| Compound | Symmetry | Case | Theory | ΔEf [eV] |
|---|---|---|---|---|
| rhombohedral InRh4Hf3 | R-3m | neutral Rh vacancy (V_Rh) (8-fold site), 32-atom cell, chemical potentials of the pure elements | r2SCAN | 1.5 |